First-principles data

When an O atom (bonded to 1 Ga and 2 Zn; 2.93 Å from the defect) at an O vacancy holding one H (charge -1; as H on metal; the missing O was bonded to 1 In and 3 Zn; nearest metals Zn at 1.7 Å, Zn at 1.9 Å, Zn at 2.6 Å, In at 3.1 Å and Ga at 3.3 Å) in InGaZnO4 in the amorphous state is calculated with LAK on r2SCAN geometries (remark: such values missed their lab check; a learned potential made the glass; metals trap two of the electrons, and in HSE06 such forms are almost never as stable as charge +1), the ¹⁷O QCC (C_Q) is 4.49 MHz.
We ran harmonic transition-state theory on r2SCAN+rVV10//rev-vdW-DF2 on dissociation of adsorbed HCHO into adsorbed CH2 and an adsorbed O atom on Si-terminated PtSi(011) (axes b < a < c) (remark: the same calculation in rev-vdW-DF2 missed its lab check on barriers; the surface itself rearranges) and found that its log10 of the backward rate constant in site⁻¹ s⁻¹ at 300 °C and unit coverages is 5.6.
We ran HSE06 on r2SCAN+rVV10 geometries on antipolar Pbca-ZrO2 with 3.12% of the host cations replaced by strontium and 1.56% of the oxygen sites left vacant to compensate (polar-phase (111) in-plane lattice, ε_∥ = +3%, this phase in its lowest-energy epitaxial orientation, single quasirandom Zr31SrO63 supercell) (remark: not checked against measurements) and found that its energy referenced to the polar Pca21 film is 10.1 meV per formula unit.
We ran r2SCAN+rVV10//rev-vdW-DF2 on TiCpCl3 adsorbed on N/Ti-terminated TiN(100) (remark: the same calculation in rev-vdW-DF2 missed its lab check on binding energies) and found that its harmonic-oscillator adsorption free energy at 10 Pa, 200 °C is -1.24 eV, its harmonic-oscillator adsorption free energy at 10 Pa, 300 °C is -0.97 eV and its harmonic-oscillator adsorption free energy at 10 Pa, 400 °C is -0.72 eV.